Computed values

r2SCAN run on TiGaCuSe3 (Cmcm, no. 63) finished: electrons per atom (filled shells, Ga 4s) = 1.8, band centre from the Fermi level (filled shells, Ga 4s) = -4.49 eV, electrons per atom (filled shells, Ga 4p) = 1.1, electrons per atom (filled shells, Cu 3d) = 9.6, band centre from the Fermi level (filled shells, Cu 3d) = -3.09 eV, electrons per atom (filled shells, Ti 3d) = 2.7
r2SCAN run on TiAl4La4SrO15 (Cmmm, no. 65) finished: electrons per atom (filled shells, Ti 3d) = 2.0, band centre from the valence band top (filled shells, Ti 3d) = -3.64 eV, electrons per atom (filled shells, O 2p) = 5.0, band centre from the valence band top (filled shells, O 2p) = -2.26 eV
r2SCAN run on RbK3Se2O8 (P-3m1, no. 164) finished: electrons per atom (filled shells, Rb 4p) = 5.9, band centre from the valence band top (filled shells, Rb 4p) = -8.23 eV, electrons per atom (filled shells, K 3p) = 6.0, band centre from the valence band top (filled shells, K 3p) = -11.31 eV, electrons per atom (filled shells, Se 4p) = 1.4, band centre from the valence band top (filled shells, Se 4p) = -4.67 eV
r²SCAN+U run on MoW2TlO8 (P-3m1, no. 164) finished: electrons per atom (filled shells, Mo 4d) = 3.9, band centre from the valence band top (filled shells, Mo 4d) = -2.81 eV, electrons per atom (filled shells, O 2p) = 4.8, band centre from the valence band top (filled shells, O 2p) = -3.75 eV